r2SCAN+rVV10 run on melt-quenched amorphous Ti–Bi–O (23.6 at.% Ti, 11.6 at.% Bi and 64.7 at.% O) (remark: a learned potential made the glass) finished: harmonic vibrational heat capacity per unit mass at 500 K = 0.483 kJ/(kg K), harmonic vibrational heat capacity per unit mass at 600 K = 0.499 kJ/(kg K)
r2SCAN+rVV10 run on amorphous Ti61Hf39 oxide (remark: a learned potential made the glass) finished: harmonic vibrational heat capacity per unit mass at 500 K = 0.504 kJ/(kg K), harmonic vibrational heat capacity per unit mass at 600 K = 0.523 kJ/(kg K)
r2SCAN+rVV10 run on melt-quenched amorphous Si–Zr–O (31 at.% Si, 2.3 at.% Zr and 66.7 at.% O) (remark: a learned potential made the glass) finished: harmonic vibrational heat capacity per unit mass at 500 K = 0.912 kJ/(kg K), harmonic vibrational heat capacity per unit mass at 600 K = 0.972 kJ/(kg K)
r2SCAN+rVV10 run on melt-quenched amorphous Si–B–Ca–O–N (26.3 at.% Si, 8.7 at.% B, 2.6 at.% Ca, 50.5 at.% O and 11.9 at.% N) (remark: a learned potential made the glass; the cells have voids) finished: harmonic vibrational heat capacity per unit mass at 100 K = 0.258 kJ/(kg K), harmonic vibrational heat capacity per unit mass at 150 K = 0.408 kJ/(kg K), harmonic vibrational heat capacity per unit mass at 200 K = 0.539 kJ/(kg K), harmonic vibrational heat capacity per unit mass at 250 K = 0.651 kJ/(kg K), harmonic vibrational heat capacity per unit mass at 300 K = 0.747 kJ/(kg K), harmonic vibrational heat capacity per unit mass at 400 K = 0.895 kJ/(kg K)
r2SCAN+rVV10 run on amorphous Al62La29Si9 oxide (remark: a learned potential made the glass) finished: harmonic vibrational heat capacity per unit mass at 100 K = 0.201 kJ/(kg K), harmonic vibrational heat capacity per unit mass at 150 K = 0.308 kJ/(kg K), harmonic vibrational heat capacity per unit mass at 200 K = 0.396 kJ/(kg K), harmonic vibrational heat capacity per unit mass at 250 K = 0.466 kJ/(kg K), harmonic vibrational heat capacity per unit mass at 300 K = 0.521 kJ/(kg K), harmonic vibrational heat capacity per unit mass at 400 K = 0.597 kJ/(kg K)
r2SCAN+rVV10 run on amorphous Si45Y35B20 oxynitride with 20% N (remark: a learned potential made the glass) finished: harmonic vibrational heat capacity per unit mass at 500 K = 0.735 kJ/(kg K), harmonic vibrational heat capacity per unit mass at 600 K = 0.778 kJ/(kg K)
r2SCAN+rVV10 run on amorphous Hf51Sr34La15 oxide (remark: a learned potential made the glass) finished: harmonic vibrational heat capacity per unit mass at 500 K = 0.354 kJ/(kg K), harmonic vibrational heat capacity per unit mass at 600 K = 0.363 kJ/(kg K)
r2SCAN+rVV10 run on melt-quenched amorphous As₃₀Te₂₆S₂₄Se₂₀ (remark: a learned potential made the glass) finished: harmonic vibrational heat capacity per unit mass at 100 K = 0.217 kJ/(kg K), harmonic vibrational heat capacity per unit mass at 150 K = 0.257 kJ/(kg K), harmonic vibrational heat capacity per unit mass at 200 K = 0.278 kJ/(kg K), harmonic vibrational heat capacity per unit mass at 250 K = 0.290 kJ/(kg K), harmonic vibrational heat capacity per unit mass at 300 K = 0.297 kJ/(kg K), harmonic vibrational heat capacity per unit mass at 400 K = 0.305 kJ/(kg K)
r2SCAN+rVV10 run on melt-quenched amorphous Si–Na–B–O (19.1 at.% Si, 11.4 at.% Na, 10.2 at.% B and 59.3 at.% O) (remark: a learned potential made the glass) finished: harmonic vibrational heat capacity per unit mass at 100 K = 0.345 kJ/(kg K), harmonic vibrational heat capacity per unit mass at 150 K = 0.506 kJ/(kg K), harmonic vibrational heat capacity per unit mass at 200 K = 0.635 kJ/(kg K), harmonic vibrational heat capacity per unit mass at 250 K = 0.741 kJ/(kg K), harmonic vibrational heat capacity per unit mass at 300 K = 0.829 kJ/(kg K), harmonic vibrational heat capacity per unit mass at 400 K = 0.966 kJ/(kg K)
r2SCAN+rVV10 run on melt-quenched amorphous GaGeTe (atomic ratio Ga:Ge:Te = 22:25:53) (remark: a learned potential made the glass) finished: harmonic vibrational heat capacity per unit mass at 500 K = 0.243 kJ/(kg K), harmonic vibrational heat capacity per unit mass at 600 K = 0.244 kJ/(kg K)
r2SCAN+rVV10 run on melt-quenched amorphous SnGeSe (atomic ratio Sn:Ge:Se = 15:21:64) (remark: a learned potential made the glass) finished: harmonic vibrational heat capacity per unit mass at 100 K = 0.209 kJ/(kg K), harmonic vibrational heat capacity per unit mass at 150 K = 0.248 kJ/(kg K), harmonic vibrational heat capacity per unit mass at 200 K = 0.267 kJ/(kg K), harmonic vibrational heat capacity per unit mass at 250 K = 0.277 kJ/(kg K), harmonic vibrational heat capacity per unit mass at 300 K = 0.283 kJ/(kg K), harmonic vibrational heat capacity per unit mass at 400 K = 0.290 kJ/(kg K)
r2SCAN+rVV10 run on melt-quenched amorphous Si–Al–Zr–O–N (25.9 at.% Si, 8.4 at.% Al, 5.6 at.% Zr, 29.5 at.% O and 30.7 at.% N) (remark: a learned potential made the glass) finished: harmonic vibrational heat capacity per unit mass at 500 K = 0.843 kJ/(kg K), harmonic vibrational heat capacity per unit mass at 600 K = 0.897 kJ/(kg K)